Simulation summary

## rubidium niobium fluoride RbNbF3 in Pm-3m
DFT-PBEsol results
remark: doubtful: a missing or small moment may come from starting with too little spin, or none
N(E) within ~0.4 eV of EF: 0.940 states/eV per atom